First-principles data

According to GGA-PBEsol, HfMnCo4 (F-43m, cubic) has an electron-phonon resistivity at room temperature along the direction of highest conductivity of 27.53 micro-ohm cm, a mean spin polarization of the phonon-limited electrical conductivity of 65 %, a magnitude of the mean spin polarization P of the phonon-limited conductivity of 65 % and a maximum current spin polarization in any direction (electron–phonon scattering only) of 65 %.
At the r²SCAN level, Sc4Ga4Ti8TaNb3Sb4O48 (Cm, monoclinic) shows a volume per atom of 11.0 A^3/atom.
At the r²SCAN level, WMoO6 (R3) shows a bulk modulus K of 36 GPa.
According to optB86b-vdW, KPt2Se3 (R-3m) has a volume per atom of 25.2 A^3/atom.